First-principles data

Crystal, Space group, Method, Remark, Result
Ca1 Cl1 Mg1 N1, I-4m2, PET-MAD-S 1.6 (machine-learned potential), without LO-TO splitting, highest zone-center phonon frequency 605 cm⁻¹
BiLaO3 (bismuth lanthanum oxide), R3c, PBE, doubtful: it includes the strain energy of another functional's geometry, formation energy -2.3 eV per atom